Within PBE0-D3(BJ), gaseous PdCl2(tmeda) (tmeda: tetramethylethylenediamine) is found to have a μ of 11.19 D, an energy of the highest-lying occupied molecular orbital of -6.46 eV, a computed energy difference between the LUMO and the HOMO of 4.81 eV, a zero-point vibrational energy of 606.0 kJ mol⁻¹, an entropy at 298 K and standard pressure of 484 J/(mol K) and an ω of the strongest IR band (harmonic) of 3018 1/cm.